Computed values

[GGA-PBEsol] HgZnSTe (R3m, no. 160) (remark: doubtful: it includes the strain energy of another functional's geometry): E_f = -0.27 eV per atom
[r²SCAN] VCrB7C (Pm, no. 6) (remark: doubtful: it includes the strain energy of another functional's geometry): E_f = -0.17 eV per atom
[GGA-PBE] Si3GeGa2 (F222, no. 22): E_f = 0.23 eV per atom
[LDA] Pb2SeTe (R-3m, no. 166): E_f = -0.44 eV per atom